orthorhombic La$_2$Ru$_2$SiGe (Imma)
functional: LDA
remark: doubtful: it includes the strain energy of another functional's geometry
mixing enthalpy with respect to P4/nmm LaRuGe and P4/nmm LaRuSi: -0.587 meV/atom